Simulation summary

ZrSnSSe₃, isolated sheet by DFT-LDA (remark: doubtful) -> work function φ 6.1 eV
NbSnSe4, sheet, +3% biaxial strain in its plane by DFT (PBEsol) -> work function φ 5.6 eV
GeSeTe, isolated sheet, in-plane strain: +1%, biaxial by SOGGA (remark: doubtful) -> work function φ 5.1 eV
TaTiS₂Se₂, isolated sheet by DFT-LDA (remark: doubtful) -> work function φ 6.0 eV
NiO (nickel oxide), isolated sheet by WC -> work function φ 4.9 eV
Hf4Se3Te5, sheet by DFT-LDA -> work function φ 5.0 eV
TiTe₂ (titanium ditelluride), isolated sheet by DFT-LDA -> work function φ 5.0 eV
NbWTe4, sheet, +2% uniaxial strain in its plane, at right angles to a shortest lattice vector by WC -> work function φ 5.0 eV